Simulation summary

Within LDA, the (100) surface of PbCd4Te5 (Imm2) (6.9 Å film) is found to have an EA of 4.09 eV. A neutral Ba vacancy in Ba2TlNbO6 (R-3) (40-atom cell) was studied in PBEsol, where its computed maximum gap around the Fermi energy equals 2.281 eV and its computed HOMO-LUMO gap equals 0.000 eV. the (001) PbBrI surface (Pnma, #62) (10.6 Å film) was studied in rMS-RPBEl, where its E_vac − E_VBM equals 6.43 eV. Within optB86b-vdW, IrPt2AgO6 (R3, #146) is found to have a computed band gap of 0.00 eV. Neutral H in an interstitial position in chromium(III) iodide (P-31m, #162) (24-atom cell, Cr-rich) was studied in MS1 (remark: doubtful: it includes the strain energy of another functional's geometry), where its formation enthalpy equals 1.69 eV. Within LDA, full-Heusler MnRh2Si is found to have a net spin moment of 1.11 μB/atom. A neutral Sb vacancy (site 4 of 7) in InGa3Al3Sb7 (P1) (28-atom cell, from the pure elements) was studied in AM05 (remark: doubtful: it includes the strain energy of another functional's geometry), where its formation enthalpy equals 2.77 eV. Substitutional Pb on the In site (site 2 of 4) in In4Au3SnBi (P3m1, #156) (1 in 16) was studied in OFR2, where its DOS within ~0.4 eV of EF equals 0.367 states/eV per atom.